Calculations on a Sb atom (bonded to 3 H) of gaseous antimony trihydride (SbH3) (isolated molecular species) with r²SCAN on r²SCAN+rVV10 geometries yield a ground-state partial charge on Sb from Bader analysis of 0.92 e and a net Bader charge of the core-ionized antimony atom, core-hole charge included of 1.24 e.

Calculations on a single Ru adatom on Cu(100) with Ga in a quarter of its top layer with RPBE (remark: the same calculation in r2SCAN+rVV10 missed its lab check on metal adatoms; the added element's arrangement is assumed) yield an adsorption energy relative to the free atom (negative = bound) of -3.455 eV.

With r²SCAN+rVV10, we obtain for antipolar orthorhombic (Pbca) Hf0.5Zr0.5O2 with Gd on 12.5% of the cation sites, Ti on 6.25% of the cation sites and compensating vacancies on 3.12% of the O sites (stress-free, one quasi-random Hf13Zr13Gd4Ti2O62 cell) (remark: not checked against measurements) a shortest axis of the pseudocubic unit cell of 5.060 Å, an intermediate-length cell edge in the pseudocubic setting of 5.121 Å and a longest pseudocubic lattice constant of 5.254 Å.

Calculations on a Vac_Si center in α-quartz silica (total magnetic moment 1 μB for q = -1 and 0 μB for q = -2, metastable configuration at q = -2) with HISS (remark: one charge is never the lowest (negative U); this method missed its lab check) yield a (2-/-) CTL above the VBM of 5.07 eV and a (2-/-) CTL below the CBM of 3.90 eV.

With rev-vdW-DF2, we obtain for the surface reaction SiF2N(CH3)2_ads → N(CH3)2_ads + SiF2_ads on C54 TiSi2(111), Si termination (remark: this method missed its lab check) an activation energy from the adsorbed reactant of 0.82 eV.

Calculations on single V atom on freestanding 1T-SnS2 monolayer with two S vacancies at nearest sites on opposite faces with rev-vdW-DF2 on r²SCAN+rVV10 geometries (remark: not checked against measurements; may not be converged; assumes that the spin changes freely; a lower state that displaces an atom of the sheet isn't counted) yield a cross-layer diffusion barrier from the global-minimum site of 1.56 eV.

With one-shot HSE06 on r²SCAN+rVV10 orbitals and geometries, we obtain for a freestanding (101)-oriented tetragonal ZrO2 (P42/nmc) thin film with a thickness of 8 cation layers (indexed with a = 3.6 Å, b = 3.6 Å, c = 5.2 Å, coverage of 4 H2O per 45 Å² on each surface) (remark: not checked against measurements) an energy with respect to the bulk monoclinic (P21/c) phase and isolated H2O at 0 K of 65.7 meV per cation and a bulk energy of the parent phase with respect to monoclinic P21/c bulk of 96.6 meV per cation.

With rev-vdW-DF2//r²SCAN+rVV10, we obtain for the reaction Hf(NEtMe)4 → C12H31HfN4* + H* (by C-H scission; Hf(NEtMe)4 = tetrakis(ethylmethylamido)hafnium) at a full inhibitor layer of ethanol (bound by EtOH → C2H5O* + ½ H2; 5.7 per nm²) on bare Ru(0001) surface (surface cell area 1.57 nm²) (remark: not checked against measurements; an unconfirmed saddle; the inhibitors move aside, over an unknown barrier) a transition-state energy relative to the separated reactants of 1.31 eV, an Ea from the adsorbed state of 1.91 eV and a change in transition-state energy on inhibition, inhibited minus uninhibited, most favourable site on each surface of 4.01 eV.

With HSE06 ΔSCF on r²SCAN+rVV10 geometries, we obtain for a Hf atom (bonded to 4 F, and to N of the surface) of intact adsorbed HfF4 on β-Si3N4(0001) (6.0 NH2/nm², 6.0 NH/nm²) (surface concentration Γ = 0.67 nm⁻²) (remark: not checked against measurements; less sure, as electrons probably drifted into a level that the hole pulls down; less sure for a transition metal in a compound) a Hf 4f7/2 chemical shift referenced to the hafnium atom bonded to 4 F in the free HfF4 molecule of -3.62 eV.

Calculations on the reaction GaH(g) + NH2* → NH(GaH2)* (insertion in a surface bond) at a surface Ga atom on H-precovered GaN(0001), reaction site excepted (0.75 ML H coverage, H on an adjacent Ga, 1.05 nm² surface cell) with RPBE//r²SCAN+rVV10 (remark: not checked against measurements; the surface rearranged as it relaxed) yield an E_ads of the unreacted molecule (negative = bound) of -2.17 eV and an energy of reaction, from isolated reactants to product of -1.25 eV.

With r²SCAN+rVV10, we obtain for one CO2 molecule in carbon-doped oxide (SiCOH) with two CH3 for every three Si (amorphous Si27C18O45H54 model) (at the migration bottleneck of one glass model, centred 1.68 Å from the nearest atom before gas insertion, tightest contact 2.33 Å from guest O to host H) (remark: not checked against measurements; the glass is a bond-switching model) a percolation barrier for permeation through the glass, measured from the free gas of 0.05 eV, an Ea for diffusion (highest transition state on the easiest route through the glass vs. the most stable site) of 0.49 eV and a ZPE correction to the permeation barrier of 0.02 eV.

Calculations on m-phase Hf0.5Zr0.5O2 (P21/c) containing scandium at 3.12% and tantalum at 3.12% of all cations (0 GPa, Hf15Zr15ScTaO64 quasirandom supercell, single configuration) with r2SCAN meta-GGA yield an average clamped static dielectric constant of 19.0, a minimum principal value of the static relative permittivity tensor at fixed strain of 15.7, an intermediate principal value of the clamped static dielectric tensor of 19.8 and a highest principal component of the static clamped-strain permittivity of 21.6.

Calculations on an In atom (bonded to 6 O at 2.08 to 2.36 Å) in amorphous InGaZnO_x (In/Ga/Zn molar ratio 10/1/1) (defect-free, melt-quenched sample 1) with LAK on r²SCAN geometries (remark: such values missed their lab check, which had only other elements; a learned potential made the glass) yield a quadrupole coupling constant C_Q of ¹¹⁵In of -235 MHz.

With LDA on r²SCAN+rVV10 geometries, we obtain for tetragonal BaTiO3 with K replacing Ba at the 180° domain wall on (100) (pseudomorphic to SrTiO3, q = -1, defect coordinates (0, 0, 0) referred to the non-polar parent structure, defect coverage of one per 65 Å² of wall, planar wall displacement) (remark: not checked against measurements; may not be converged with the cell's length) an Eb of the pristine domain wall (same wall area) of 0.350 eV.

With DFT (PBEsol), we obtain for the Al vacancy on Al/Mo-terminated A15 Mo3Al(211) (unreconstructed surface, lowest-energy termination) (remark: the same calculation in r2SCAN missed its lab check on pure metals' adatoms; its lowest form is Mo vacancy plus Mo on Al's site; a lower path may exist; this ideal face wouldn't be stable in equilibrium) a migration barrier across [01-1] of 2.34 eV, a diffusion activation energy Q = E_f + Em across [01-1], stoichiometric crystal at 300 °C of 3.95 eV and a barrier height for diffusion across [01-1] (lowest metastable state on the path taken as zero) of 2.03 eV.

Calculations on the beryllium–nickel neutral-atom pair in isolation (most stable electronic state found within the spin-unrestricted approach) with scalar-relativistic r²SCAN yield a difference between the numbers of majority- and minority-spin electrons at 0.35 Å of 2, a difference between the numbers of majority- and minority-spin electrons at 0.4 Å of 2, a difference between the numbers of majority- and minority-spin electrons at 0.45 Å of 2, a difference between the numbers of majority- and minority-spin electrons at 0.5 Å of 2, a difference between the numbers of majority- and minority-spin electrons at 0.6 Å of 2 and a difference between the numbers of majority- and minority-spin electrons at 0.7 Å of 0.00.